Computed values

Ta₉W (Cmmm, no. 65) by PBEsol -> electron-phonon resistivity at 300 K 15 micro-ohm cm
KCuO₂ (Cmcm, no. 63), temperature: 300 by r2SCAN+U -> lattice thermal conductivity along the most conductive direction at 300 K (BTE, r2SCAN+U) 13.34 W/(m·K), orientation-averaged κph at 300 K with all elements monoisotopic (Boltzmann transport, r2SCAN with a Hubbard U correction) 6.31 W/(m·K), r2SCAN+U BTE 4ph share of heat-carrying phonon scattering at T = 300 K 15.7 %, thermal-conductivity-weighted median phonon mean free path Λ50 at 300 K (Boltzmann transport, r2SCAN with Hubbard U) 8.1 nm, lattice thermal conductivity along the a axis at 300 K from the Boltzmann transport equation with r2SCAN+U 2.04 W/(m·K), κ_lat,b (300 K, BTE, r²SCAN+U) 3.27 W/(m·K)
η-Hf₃N₂ (R3̄m, no. 166) by r2SCAN -> rigidity modulus 152 GPa, Young's modulus of elasticity 371 GPa
K₃CuO₂ (Pnnm, no. 58) by r2SCAN+U -> net magnetization 0.0 μ_B/atom
Mg₂Zn₃O₈H₈Br₆ (P1̄, no. 2) by r2SCAN+rVV10 -> rigidity modulus 12 GPa, Young's modulus of elasticity 33 GPa
NiVO₃ (P1̄, no. 2) by r2SCAN+U -> formation energy from the elements -2.0 eV/atom
Rb₃Cd₇TlIn₃Sb₁₃ (R3m, no. 160) by r2SCAN+rVV10 -> net magnetization 0.0 μ_B/atom
Y2ZnGaGeAsO2 (R3m) by r2SCAN+rVV10 -> bulk modulus K 97 GPa